Calculated properties

crystal & case & functional & remark & result \\
\hline
fluorinated α-Al2O3(1-102), with 8.2 terminal F and 8.2 bridging F per nm² & Cl atom (bonded to Al of the surface) of reacted HfCl4 (split into Cl3Hf (on F) and Cl (on Al)), coverage 0.82 per nm² & HSE06 ΔSCF on r²SCAN+rVV10 geometries & its lab check passed, but had no case like this; the surface is metastable, as it has a lower form; other products may be lower & E$_B$(Cl 2p3/2) (adsorbate-free surface E$_{vac}$ = 0, calibrated to one experimental line) 207.88 eV \\
Ge(100)-(2×1), with one OH and one H on each dimer, and every OH on the same side of the row & Cl atom (no bond to the surface; accepting an H bond from O) of reacted Cl2 (split into Cl (on Ge) and Cl (with no bond to the surface)), coverage 0.78 per nm² & r²SCAN ΔSCF on r²SCAN+rVV10 geometries & other products may be lower & E$_B$(Cl 2p3/2) (adsorbate-free surface E$_{vac}$ = 0, calibrated to one experimental line) 201.79 eV \\
clean (100)-oriented TiN surface & Cl atom (in Cl3Si; bonded to Si) of the adsorbed product of the step SiCl3* → SiCl2* + Cl* (earlier: Si2Cl6 dissociates at its bond to SiCl3; SiCl3 = trichlorosilyl), surface concentration Γ = 0.86 nm⁻² & RPBE ΔSCF on r²SCAN+rVV10 geometries & its lab check passed, but had no case like this; the program warned about the relaxation's electronic state; the product may have lower forms; a charge-transfer final state, so the main line may lie higher & Cl 2p3/2 binding energy (referenced to the Fermi level, calibrated to one measured line) 199.66 eV \\
bare CoSi2(111), ending in a Si-Co-Si trilayer & Cl atom (bonded to Sn; one of 2 alike) of intact adsorbed SnCl4, coverage 0.91 per nm² & PBEsol ΔSCF on r²SCAN+rVV10 geometries & its lab check passed, but had no case like this; partly dissociated, with a bond stretched by over 18%; at best metastable, as a reacted form is lower & Cl 2p3/2 binding energy (referenced to the Fermi level, calibrated to one measured line) 198.04 eV \\
clean p(2×2)-reconstructed Si$_{0.5}$Ge$_{0.5}$(100) surface with asymmetric dimers & Cl atom (in Cl5Si2; bonded to Si; Cl-Si 2.10 Å) of reacted Si2Cl6 (split into Cl5Si2 (on Ge) and Cl (on Si)), surface concentration Γ = 0.82 nm⁻² & r²SCAN ΔSCF on r²SCAN+rVV10 geometries & its lab check passed, but had no case like this; one random arrangement of the alloy; other products may be lower & E$_B$(Cl 2p3/2) (adsorbate-free surface E$_{vac}$ = 0, calibrated to one experimental line) 205.22 eV \\
bare Co(0001) slab & Cl atom (bonded to Ti, and to Co of the surface; one of 2 alike) of intact adsorbed TiCl4, surface concentration Γ = 1.19 nm⁻² & PBEsol ΔSCF on r²SCAN+rVV10 geometries & its lab check passed, but had no case like this & Cl 2p3/2 binding energy (referenced to the Fermi level, calibrated to one measured line) 198.42 eV \\
fluorinated monoclinic HfO$_2$($\bar{1}$11) surface (18.3 F/nm²) & Cl atom (bonded to Al, and to Hf of the surface) of intact adsorbed AlMe2Cl, surface concentration Γ = 0.76 nm⁻² & PBEsol ΔSCF on r²SCAN+rVV10 geometries & its lab check passed, but had no case like this; the surface is metastable, as it has a lower form; a bond of the surface opens & E$_B$(Cl 2p3/2) (adsorbate-free surface E$_{vac}$ = 0, calibrated to one experimental line) 205.21 eV \\
bare Al(111) slab & Cl atom (in BCl2; bonded to B) of the adsorbed product of the step BCl3 → BCl2* + Cl*, surface concentration Γ = 0.91 nm⁻² & r²SCAN ΔSCF on r²SCAN+rVV10 geometries & its lab check passed, but had no case like this; the product may have lower forms & Cl 2p3/2 binding energy (referenced to the Fermi level, calibrated to one measured line) 198.90 eV \\
clean (10$\bar{1}$0) surface of β-Si$_3$N$_4$ & Cl atom (bonded to Si of the surface) of reacted SiMe3Cl (split into C3H9Si (on N) and Cl (on Si)), surface concentration Γ = 0.76 nm⁻² & HSE06 ΔSCF on r²SCAN+rVV10 geometries & its lab check passed, but had no case like this; other products may be lower & E$_B$(Cl 2p3/2) (adsorbate-free surface E$_{vac}$ = 0, calibrated to one experimental line) 205.38 eV \\
bare Cu(111) & Cl atom (in Cl4W; bonded to W, and to Cu of the surface; one of 3 alike) of the adsorbed product of the step WCl5 → WCl4* + Cl*, coverage 1.14 per nm² & PBEsol ΔSCF on r²SCAN+rVV10 geometries & its lab check passed, but had no case like this; may be in another magnetic state; the product may have lower forms & Cl 2p3/2 binding energy (referenced to the Fermi level, calibrated to one measured line) 198.47 eV \\
hydroxylated anatase TiO$_2$(001) at a terminal OH coverage of 4.7 nm⁻² & Cl atom (bonded to Si) of intact adsorbed SiHCl3, surface concentration Γ = 0.78 nm⁻² & PBEsol ΔSCF on r²SCAN+rVV10 geometries & its lab check passed, but had no case like this; the real surface's full reconstruction is left out & E$_B$(Cl 2p3/2) (adsorbate-free surface E$_{vac}$ = 0, calibrated to one experimental line) 205.07 eV \\
α-cristobalite SiO2(101) with 4.9 single silanols per nm² & Cl atom (bonded to W; one of 2 alike) of intact adsorbed WO2Cl2, coverage 0.61 per nm² & PBEsol ΔSCF on r²SCAN+rVV10 geometries & its lab check passed, but had no case like this & E$_B$(Cl 2p3/2) (adsorbate-free surface E$_{vac}$ = 0, calibrated to one experimental line) 205.66 eV \\